DFT results

LAK predicts that RhRu2Al3 (space group P-3m1, No. 164) has a DOS within ~0.2 eV of E_F of 0.447 states/eV per atom.